1. Si₂GeSn in Ama2: r²SCAN mean atomic volume 24.2 Å³/atom
2. Sc₄Ir₂Rh in R-3m: r²SCAN D(E) averaged from about 0.2 eV below to about 0.2 eV above E_F 0.561 states/eV per atom
3. Lu₄As₂SbBi in P2/m: BEEF-vdW (remark: doubtful: it includes the strain energy of another functional's geometry) E_form -1.06 eV per atom
4. SnSi₆C₇ in R3: PBEsol bulk modulus 207 GPa
5. MgZn₂Se₃ in I-4m2, (100) face, 8.1 Å thick film: r²SCAN calculated energy band gap 2.67 eV
6. Cs₂AuH₅ in I4mm: r2SCANh calculated gap between the highest occupied and lowest unoccupied levels 2.195 eV
7. Ga₃Al₃P₄As₂ in Pm, neutral Al vacancy (VAl) (site 3 of 3), 24-site supercell: r²SCAN mean radial displacement of the defect's first coordination shell (positive outward) 0.010 angstrom, max. displacement of host atoms 0.082 angstrom
8. SnGe3O4 in P1: r2SCAN+rVV10 ΔH_mix relative to GeO (Pca21) and SnO (Pca21) -8.817 meV per atom